Simulation summary

CuCoO₃ in R32 | r2SCANh | E_form -1.0 eV atom⁻¹
Fe₃O₄ in Pmma | r²SCAN | E_form -1.6 eV atom⁻¹; vs experiment: Fe3O4 (magnetite, Fd-3m): formation enthalpy -1118 kJ/mol (298 K)
ZrVSb in I4/mmm | r²SCAN | E_form -0.5 eV atom⁻¹
KSrMn2Sb4 in P4mm | GGA-PBE | E_form -0.3 eV atom⁻¹
Be₂PdS₃ in P4₂/mmc | r²SCAN | E_form -0.9 eV atom⁻¹
CuBr in P3121 | rev-vdW-DF2 | E_form -0.2 eV atom⁻¹; vs experiment: CuBr (cubic, F-43m): formation enthalpy -105 kJ/mol
ZrNi₃H₄ in P6₃mc | r²SCAN | E_form -0.2 eV atom⁻¹
EuPd in Cmcm | r²SCAN | E_form -0.7 eV atom⁻¹